Calculated properties

With GGA-PBEsol, we obtain for amorphous Ti54Si36N10 (melt-quenched) (remark: a learned potential made the glass) a volumetric mass density of 4.39 g/cc. Calculations on the etch reaction LaF3(s) + 2 H(Me2amd)(g) → LaF(Me2amd)2(g) + 2 HF(g) (Me2amd = N,N'-dimethylacetamidinate) of crystalline LaF3 (space group P-3c1) with RPBE//r2SCAN+rVV10 (remark: only r2SCAN+rVV10 has a lab check's verdict) yield a ΔE_rxn per atom removed (overall reaction) of 3.75 eV. Calculations on (cyclopentadienyl)tris(dimethylamido)hafnium adsorbed on a full inhibitor layer of isopropanol (bound by iPrOH → C3H7O* + ½ H2; 4.0 per nm²) on bare (110) face of tungsten (surface cell area 1.48 nm²) with r2SCAN+rVV10 yield a nearest-neighbor distance from the molecule's N to inhibitor H of 2.55 Å, a height of the precursor's Hf relative to the undisturbed layer's topmost non-H atom of 3.9 Å and a net QTAIM (Bader) charge of the adsorbed species of 0.01 e. Calculations on B on Ga's site next to a vacancy of Ga in wurtzite GaN (space group P63mc) (charge 0, spin 3/2, about C1 symmetry, nucleus: Ga with 4 N at 1.92 to 1.95 Å, 5.44 Å from the atom with the most spin) with HSE (remark: the isotropic part lacks core polarization) yield an A_iso(⁶⁹Ga) of -34.1 MHz and a ⁶⁹Ga anisotropic hyperfine parameter b (A∥ = a + 2b) of -0.25 MHz. Calculations on VCp2 adsorbed on α-cristobalite SiO2(101) with 4.9 single silanols per nm² (coverage 0.61 × 10¹⁴ cm⁻², molecular state) with rev-vdW-DF2//r2SCAN+rVV10 (remark: the same calculation in r2SCAN+rVV10 missed its lab check) yield an adsorption energy, negative when adsorption is favourable of -0.59 eV. With ωB97M-V/SMD//B3LYP-D4, we obtain for the aqueous cleavage of the Al-O bond of [Al(OH)3-OSi(OH)3]⁻ (a cluster model of a silicate of Al) by water (3 further explicit waters, in pure water, hydrolysis) (remark: this method missed its lab check; includes the metal's uptake of water; the metal may hold too few waters; forms with a further bridge, which can be much lower, were left out) an electronic energy of the entrance-channel complex relative to the separated-reactant asymptote of -63.7 kJ mol⁻¹, an electronic energy of the transition state relative to the separated reactants (Al-O breaks and 2 H transfers) of 24.4 kJ/mol and a relative electronic energy of the product complex (separated reactants set to zero) of -43.6 kJ mol⁻¹. With optB86b-vdW on r2SCAN geometries, we obtain for tantalum diffusing by the vacancy mechanism in NiAl intermetallic (space group Pm-3m) (occupying the Ni lattice site, associated with a missing Ni atom) (remark: the same calculation in r2SCAN missed its lab check; an upper bound) an activation energy of diffusion at a fixed vacancy concentration of 2.32 eV. With r2SCAN-D4/SMD//B3LYP-D4 with no outer waters, we obtain for the aqueous equilibrium [TiF6]²⁻ + F⁻ ⇌ [TiF7]³⁻ (remark: the same calculation in ωB97M-V/SMD missed its lab check; the method's mean absolute error on like measurements is 8.8 log units) a lg K for complex formation at 25 °C of -15.8. Calculations on the band of the bend of OH bonded to two Hf (the 2nd highest in wavenumber of 5 such; 2 modes per cell) at the reacting site after the step (O)2HfCl2* + H2O → (O)2HfCl(OH)* + HCl (earlier: HfCl4 binds at O-H and loses Cl as HCl, then the grafted group loses Cl as HCl to another O-H) on hydroxylated monoclinic HfO2(-111), with 2.3 terminal OH and 2.3 bridging OH per nm² (1.3 nm² cell) with r2SCAN+rVV10 (remark: such values missed their lab check in r2SCAN+rVV10; the product may have lower forms) yield an intensity-weighted ⟨ν̃_harm⟩ of 928 cm-1 and a harmonic freq. (deuterated, H → D) of 674 cm-1. Calculations on a C atom (bonded to H, O and 2 C) of intact adsorbed iPrOH on clean monoclinic ZrO2(-111) surface (surface coverage 0.75 nm⁻²) with PBEsol ΔSCF on r2SCAN+rVV10 geometries (remark: not checked against measurements) yield a core-level C 1s binding-energy shift (relative to C bonded to H, O and 2 C in gaseous iPrOH) of -0.52 eV. With a mean-field microkinetic model on rev-vdW-DF2 (worse than guessing on published processes), we obtain for thermal ALD of IrSi on Si-terminated IrSi(011) (axes b < a < c) from Ir(acac)(CO)2, then SiH4 (doses: 10 Pa for 2 s then 100 Pa for 10 s, with 5 s purges, acac: acetylacetonate) (remark: this model missed its lab check; growth from the precursor alone may be false; the precursor already loosens a ligand as it lands; the model has no sink for the precursor's carbon, so any that stays limits growth; saturation is unsure, as dense layers rebuild the surface; self-limited growth, off the film's composition) a net growth per cycle (GPC) of Ir at 300 °C of 5.8 atoms/nm² and a net growth per cycle (GPC) of Si at 300 °C of 9.7 atoms/nm². With r2SCAN ΔSCF on r2SCAN+rVV10 geometries, we obtain for a C atom (bonded to 2 H, N and C; C-N 1.48 Å, C-C 1.54 Å) of intact adsorbed trimethyl(pyrrolidino)silane on Ru(0001) slab with an ordered (2×2) overlayer of O adatoms in threefold hcp positions (¼ monolayer) (surface coverage 0.99 nm⁻²) (remark: its lab check passed, but had no case like this; the hole is probably overscreened in this small cell) a C 1s core-level binding energy relative to EF (calibrated against one experimental peak) of 285.46 eV. Calculations on Cl on C's site in 4H-SiC (space group P63mc) (4H polytype, charge +2, spin 1/2, on the hexagonal site of C, about Cs symmetry, nucleus: Si with 4 C at 1.88 to 1.90 Å and 1 Si at 2.62 Å, 2.62 Å from the atom with the most spin, mean of 2 alike) with DD-PBE0 on HSE06 geometries yield a local spin population from Voronoi analysis of 0.049 electrons. Calculations on Ti-doped orthorhombic Pbcn Hf0.5Zr0.5O2 with 3.12% of cation sites doped (fully relaxed, single Zr16Hf15TiO64 SQS) with r2SCAN+rVV10 (remark: not checked against measurements) yield a total energy difference with respect to the polar Pca2_1 polymorph of 78.3 meV per formula unit. Calculations on the gas-phase reaction NbCl4Br → NbCl4 + Br with CCSD(T)//PBE0-D3(BJ) (remark: not checked against measurements) yield a bond dissociation enthalpy (BDE) at 298 K of 215.1 kJ mol⁻¹. Calculations on the (B_C–Vac_C) defect complex in cubic diamond (C) (most stable geometry for each charge state) with HSE yield a formation energy relative to the unstrained crystal at -1.5% hydrostatic volume strain, charge -1, Fermi energy at the valence band edge of 45 meV, a formation energy relative to the unstrained crystal at +1.5% hydrostatic volume strain, charge -1, Fermi energy at the valence band edge of -58 meV, a change in defect formation energy at -2% biaxial strain in the (001) plane, most favorable orientation, charge state -1, Fermi level at the VBM of -118 meV, a change in defect formation energy at +2% biaxial strain in the (001) plane, most favorable orientation, charge state -1, Fermi level at the VBM of -452 meV, a formation enthalpy change of the defect in charge state -1 with uniaxial loading along [110] to -1% strain, preferred orientation, Fermi energy at the valence-band edge of -99 meV and a formation enthalpy change of the defect in charge state -1 with uniaxial loading along [110] to +1% strain, preferred orientation, Fermi energy at the valence-band edge of -159 meV. With LAK with a full core hole on r2SCAN geometries, we obtain for an O atom (neighbours Ga at 1.88 Å (which has 4 O), Ga at 1.89 Å (4 O), Ga at 1.95 Å (5 O); 1.97 Å from the defect) at an O vacancy (charge +2; the missing O was bonded to 2 Ga; nearest metals Ga at 2.4 Å, Ga at 2.7 Å, Ga at 3.0 Å, Ga at 3.3 Å and Ga at 3.5 Å) in amorphous Ga2O3 (a-Ga2O3) (remark: such values missed their lab check; a learned potential made the glass) an oxygen K-edge absorption threshold shift ΔE relative to the same atom in the absence of the defect of -0.29 eV and an O K-edge absorption centroid shift relative to the same atom without the defect of -0.39 eV. With r2SCAN with HSE06 band edges, we obtain for Al_i in diamond-cubic Ge (under the most favourable growth conditions for the dopant, Δμ_Al = 0 eV relative to the elemental phase) (remark: an unsure finite-size correction; a lower state may be missing; the defect may not keep this charge in a larger cell; not checked against measurements) a formation energy in the +2 charge state with the Fermi level at the valence band maximum of 2.91 eV. Calculations on the reaction O-H* + WCl5 → O-WCl4* + HCl at a full inhibitor layer of aniline (bound by aniline + OH* → C6H6N* + H2O; 4.5 per nm²) on amorphous Al2O3 with 7.2 OH/nm² (1.11 nm² supercell, gas pressure 10 Pa) with transition-state theory on optB88-vdW//r2SCAN+rVV10 (remark: not checked against measurements; from a constrained structure, not a true saddle; one patch of a glass that a learned potential made; the slab has a lower form; with estimated vibrations) yield a common logarithm of the forward reaction rate coefficient (per second, from the adsorbed state) at 400 °C of -10.3. With RPBE//rev-vdW-DF2, we obtain for C6H6 adsorbed on Rh(211) (remark: the same calculation in rev-vdW-DF2 missed its lab check) a surface binding energy of the adsorbate, Eb (negative if bound) of -0.98 eV and a formation energy relative to CH4(g) and H2(g) of 6.02 eV. Calculations on splitting of chemisorbed CH3CHCH2 into adsorbed CH3CCH2 and a hydrogen adatom on Al-terminated θ-CuAl2(001) with harmonic transition-state theory on r2SCAN+rVV10//rev-vdW-DF2 (remark: the same calculation in rev-vdW-DF2 missed its lab check on barriers) yield a log10(kf/s⁻¹) at 200 °C of -0.4, a log10(kf/s⁻¹) at 300 °C of 2.0, a log10(kf/s⁻¹) at 400 °C of 3.7, a log10 of the reverse reaction rate per site in s⁻¹ at unit coverages and 300 °C of 3.6 and a log10 of the reactive sticking coefficient at 300 °C of -4.3. Calculations on a Zn atom (bonded to 4 O; 3.10 Å from the defect) at interstitial H (charge -1; as H on metal; nearest metals Ga at 1.6 Å, Zn at 3.1 Å, Zn at 3.2 Å, Ga at 3.2 Å and Zn at 3.3 Å) in InGaZnO4 (amorphous, low density, 5.24 g/cm³) with LAK on r2SCAN geometries (remark: such values missed their lab check; a learned potential made the glass; usually not the lowest form at this charge; the sign means little, as η is near 1) yield a C_Q (e²qQ/h) of ⁶⁷Zn of 19.0 MHz. With PBE0-D3(BJ)//ωB97X-D3(BJ), we obtain for the dissociation of an isolated HfOBr2 molecule into HfBr2 and O⁻ upon capture of a free electron (remark: not checked against measurements) a 0 K thermochemical limit for the reaction of 5.86 eV. Calculations on O segregant at the coincidence interface between Mo(110) and β-Si3N4(0001) (one impurity atom per 1.05 nm², near-coincidence match of 15:2 surface cells, in-plane rotation 19.5°, misfit accommodated by straining Si3N4 3.6% and 1.5%) with RPBE (remark: the same calculation in r2SCAN missed its lab check; an idealized interface, with no sites tried inside the Si3N4; the fracture surfaces are metastable) yield a Rice-Wang strengthening energy per solute atom (positive = strengthening, negative = embrittling), solute remaining on the Mo surface of -1.38 eV. Calculations on gaseous [AlMe2F]2 with PBE0-D3(BJ) yield a dipole moment of 0.00 D, a HOMO eigenvalue of -7.71 eV, a calculated HOMO-LUMO energy gap of 7.30 eV, an E_ZPE of 391.6 kJ mol⁻¹, a standard molar entropy at 298 K of 476 J/(mol K) and a harmonic IR peak position of the most intense band of 719 cm-1. With PBE0-D3(BJ)//ωB97X-D3(BJ), we obtain for gaseous SnF2(OH)2 (name: difluorodihydroxotin) (remark: not checked against measurements) a vertical ionisation energy (VIE) of 12.29 eV, an adiabatic ionisation potential (AIP) of 11.40 eV, a vertical first electron affinity of 0.82 eV, an adiabatic EA of 1.75 eV and an anion vertical electron detachment energy (VEDE) of 3.42 eV. With r2SCAN+rVV10, we obtain for the reaction 1/2 Br2(g) → Br(surface) on Br adsorbed on clean Cu(100), coverage 15.8 nm⁻² (1.01 nm² supercell) (remark: this method missed its lab check; a rebuilt layer, which a real surface needn't reach) a mean ΔE_rxn from zero up to this coverage of -1.40 eV and an incremental reaction energy, averaged from 11.8 per nm² up to this coverage of -0.76 eV. With r2SCAN+rVV10//rev-vdW-DF2, we obtain for the reaction Rh(acac)* + H* → Rh* + Hacac* on Al/Rh-terminated RhAl(110) (Hacac: acetylacetone (enol), acac: acetylacetonate) (remark: the same calculation in rev-vdW-DF2 missed its lab check; a much lower path may exist; an earlier saddle may be higher) an activation energy relative to the separately adsorbed reactants of 2.06 eV. Calculations on gaseous HfH(NMe2)2 (name: bis(dimethylamido)hydridohafnium) with ωB97M-V//ωB97X-D3(BJ) yield a contribution of hafnium 5d atomic orbitals to the molecular orbital holding the excess electron in the relaxed anion of 52 %, a contribution of hafnium 6s atomic orbitals to the molecular orbital holding the excess electron in the relaxed anion of 33 %, a proportion of the additional electron's orbital in the relaxed negative ion not described by the free atoms' occupied shells of 10 % and a √⟨r²⟩ of the excess-electron orbital at the anion's equilibrium structure of 2.4 Å. Calculations on NbAu2 intermetallic (space group P6/mmm) (r2SCAN-relaxed structure) with PBEsol + Boltzmann transport with a constant mean free path (remark: the same calculation in r2SCAN missed its lab check; the lattice has imaginary phonons at 295 K in one or more functionals; a component's sign depends on the scattering that is assumed; so anisotropic that a polycrystal's value can lie far from the mean) yield a normal Hall coefficient at 295 K (low field along a, negative for n-type conduction) of -0.847 ×10⁻¹⁰ m³/C, an ordinary Hall resistivity per unit field ρH/B at 295 K for weak B along c (negative for electron-like conduction) of 12.2 ×10⁻¹⁰ m³/C and an ordinary RH at 295 K (low-field limit, directional average, negative if electron-like) of 3.52 ×10⁻¹⁰ m³/C. Calculations on a Si atom (bonded to 3 Si at 2.35 to 2.49 Å; 2.0 Å from the defect's centre; 7.8 Å into the Si from the interface) at a Si vacancy (charge 0; 8.8 Å into the Si from the interface) in a stack of Si(001)–SiO2 interface model 3 with PBEsol ΔSCF on HSE06 geometries (remark: atoms' shifts narrowly missed their lab check; one small model of the interface; the frozen core made Si's shifts 12% too large in test molecules; not converged with the cell's size) yield a Si 2p XPS chemical shift from the mean binding energy inside the defect-free silicon of -0.06 eV and an initial-state component of the Si 2p binding-energy shift, referenced to the average peak position inside the pristine silicon of 0.36 eV. Calculations on the reaction Sc(Cp)* + H* → Sc* + CpH* on Al/Sc-terminated Al3Sc(111) with optB88-vdW//rev-vdW-DF2 (remark: this method puts whole depositions too far uphill) yield a ΔrE for separately adsorbed species of 2.13 eV.